Within a fit to the RPA's screening (on r²SCAN's bands), tetragonal Hg1 Li2 Sn1 Te4 (#82) is found to have a screening parameter of 1.09 Å⁻¹.
Within a fit to the RPA's screening (on r²SCAN's bands), triclinic Ge1 Lu7 Nb7 O32 W1 (#1) is found to have a screening parameter of 1.43 Å⁻¹.
Within a fit to the RPA's screening (on r²SCAN's bands), rhombohedral Al1 La2 O6 Rh1 (#148) is found to have a screening parameter of 1.50 Å⁻¹.
Within a fit to the RPA's screening (on r²SCAN's bands), alpha-MgSO₄ is found to have a screening parameter of 1.48 Å⁻¹.
monoclinic Hf1 Ra1 Se3 (#12) was studied in a fit to the RPA's screening (on r²SCAN's bands), where its screening parameter equals 1.20 Å⁻¹.
Within a fit to the RPA's screening (on r²SCAN's bands), triclinic Na2 O7 S2 (#2) is found to have a screening parameter of 1.41 Å⁻¹.
rhombohedral Al1 F6 In1 (#148) was studied in a fit to the RPA's screening (on r²SCAN's bands), where its screening parameter equals 1.48 Å⁻¹.
tetragonal Ag1 Li1 Te4 Y2 (#81) was studied in a fit to the RPA's screening (on r²SCAN's bands), where its screening parameter equals 1.19 Å⁻¹.
KNaHfGeO5 (P21) was studied in a fit to the RPA's screening (on r²SCAN's bands), where its screening parameter equals 1.36 Å⁻¹.
monoclinic Cd5 Hg5 S8 Te2 (#4) was studied in a fit to the RPA's screening (on r²SCAN's bands), where its screening parameter equals 1.18 Å⁻¹.
Within a fit to the RPA's screening (on r²SCAN's bands), tetragonal C3 Li2 Mg1 (#118) is found to have a screening parameter of 1.25 Å⁻¹.
Within a fit to the RPA's screening (on r²SCAN's bands), Ga2S3 (Cmc21) is found to have a screening parameter of 1.24 Å⁻¹.
orthorhombic As1 Ca4 Li4 Sb3 (#31) was studied in a fit to the RPA's screening (on r²SCAN's bands), where its screening parameter equals 1.16 Å⁻¹.
Within a fit to the RPA's screening (on r²SCAN's bands), monoclinic F7 Sr1 Ta1 (#11) is found to have a screening parameter of 1.45 Å⁻¹.
rhombohedral F9 Nb1 Se1 (#146) was studied in a fit to the RPA's screening (on r²SCAN's bands), where its screening parameter equals 1.33 Å⁻¹.
hexagonal Mg1 S2 Zr1 (#194) was studied in a fit to the RPA's screening (on r²SCAN's bands), where its screening parameter equals 1.33 Å⁻¹.
Within a fit to the RPA's screening (on r²SCAN's bands), triclinic Br18 Cs6 In1 Pb5 (#2) is found to have a screening parameter of 1.10 Å⁻¹.
Within a fit to the RPA's screening (on r²SCAN's bands), Ca3GeO (Pnma) is found to have a screening parameter of 1.21 Å⁻¹.
Within a fit to the RPA's screening (on r²SCAN's bands), Ba2AgInTe4 (I-42m) is found to have a screening parameter of 1.20 Å⁻¹.
Within a fit to the RPA's screening (on r²SCAN's bands), cubic Al1 Ga3 Sb4 (#215) is found to have a screening parameter of 1.14 Å⁻¹.
Within a fit to the RPA's screening (on r²SCAN's bands), trigonal Ca2 Li3 N4 P1 (#164) is found to have a screening parameter of 1.36 Å⁻¹.
Within a fit to the RPA's screening (on r²SCAN's bands), monoclinic H10 Mg1 Rb2 Si2 Zn2 (#12) is found to have a screening parameter of 1.12 Å⁻¹.
Within a fit to the RPA's screening (on r²SCAN's bands), Na3TlF6 (P21/c) is found to have a screening parameter of 1.37 Å⁻¹.
Within a fit to the RPA's screening (on r²SCAN's bands), hexagonal Al4 C4 Si1 (#186) is found to have a screening parameter of 1.34 Å⁻¹.
LaSiBO5 (P31) was studied in a fit to the RPA's screening (on r²SCAN's bands), where its screening parameter equals 1.44 Å⁻¹.
Within a fit to the RPA's screening (on r²SCAN's bands), trigonal B1 F10 Ge6 Li1 N6 (#147) is found to have a screening parameter of 1.28 Å⁻¹.
tetragonal B1 Cu1 Hg2 S4 (#82) was studied in a fit to the RPA's screening (on r²SCAN's bands), where its screening parameter equals 1.29 Å⁻¹.
orthorhombic Al1 Mg2 N3 Sr1 (#58) was studied in a fit to the RPA's screening (on r²SCAN's bands), where its screening parameter equals 1.32 Å⁻¹.
SiNF (P-3m1) was studied in a fit to the RPA's screening (on r²SCAN's bands), where its screening parameter equals 1.39 Å⁻¹.
Within a fit to the RPA's screening (on r²SCAN's bands), zinc blende InAs is found to have a screening parameter of 1.17 Å⁻¹.
chalcopyrite CuBTe₂ was studied in a fit to the RPA's screening (on r²SCAN's bands), where its screening parameter equals 1.26 Å⁻¹.
SiSeS (P21/c) was studied in a fit to the RPA's screening (on r²SCAN's bands), where its screening parameter equals 1.22 Å⁻¹.